Within PBEsol, Cd1 P8 Zn3 in P1, no. 1 is found to have an E_form of -0.2 eV/atom.
Within HISS, Mg3 S1 Te2 in Imm2, no. 44 is found to have a maximum phonon frequency at Γ (simulation cell) of 330.3 1/cm.
Within r2SCAN, Ta4As5P3 in P1 is found to have an E_form of -0.6 eV/atom.
zinc-blende aluminium antimonide was studied in LC-ωPBE, where its calculated band-gap energy equals 5.7 eV. Experimentally, it has a band gap of 1.62 eV (zincblende).
Within HSE06, Hf3 Ta2 Zr1 in P4/mmm, no. 123 is found to have an E_form of 0.2 eV/atom.
Ag1 Bi1 Li2 S4 in I-42m, no. 121 was studied in MACE-MPA-0 (machine-learned potential), where its bulk modulus equals 33 GPa.
Cd1 Ni4 Sc1 in F-43m, no. 216 (-2% strain applied along the [001] axis) was studied in r2SCAN, where its DOS near EF (about ±0.2 eV) equals 0.619 states/eV per atom, its E(ε) − E(0) equals 2.867 meV atom⁻¹ and its uniaxial tensile stress (negative in compression) equals -3.527 GPa.
Ca2 Co1 Fe3 Si4 in C222, no. 21 was studied in PBEsol, where its total magnetic moment per atom equals 0.1 μ_B/atom.
Within PET-OMAD-S (machine-learned potential), Ta2NbWS6 in R3 (remark: without LO-TO splitting) is found to have a highest Γ-point phonon frequency of 452 1/cm.
Within HSE06, Mg2In3 in R-3m (remark: doubtful) is found to have a DOS near EF (about ±0.2 eV) of 0.369 states/eV per atom.
As1 Rh4 Sb3 Se4 in R3, no. 146 was studied in r2SCAN, where its conduction-band effective mass equals 0.35 m_0.
Within r2SCAN, ZrIrCu in Cmcm (at 10 GPa) is found to have a lowest Γ-point phonon frequency excluding acoustic modes (imaginary reported as negative) of 97.24 1/cm.
Ba2 Sb1 in I4/mmm, no. 139 was studied in PBEsol, where its mass density equals 5.364 g/cm³, its average nearest-neighbor distance ⟨dNN⟩ equals 3.518 Å, its a-axis length equals 5.114 Å, its c-axis lattice parameter equals 18.77 Å and its avg. NN distance at the Sb site (9 neighbors) equals 3.633 Å. Measurements on Ba2 Sb1 (I4/mmm) find a density of 5.23 g/cm³ (La2Sb type, X-ray diffraction) and a = 5.22, c = 18.46 Å (La2Sb type, X-ray diffraction).
Nb1 S1 Se3 W1 in P3m1, no. 156 (external pressure of 2 GPa) was studied in r2SCAN+D3(BJ), where its DOS near EF (about ±0.2 eV) equals 0.441 states/eV per atom.
Within PET-OMat-S (machine-learned potential), Al2 Ru1 W1 in Amm2, no. 38 is found to have a lowest Γ-point phonon frequency excluding acoustic modes (imaginary reported as negative) of 58.98 1/cm.
Ir2 O8 Pd1 Pt1 in Immm, no. 71 was studied in r2SCAN, where its V/N equals 11 Å3/atom.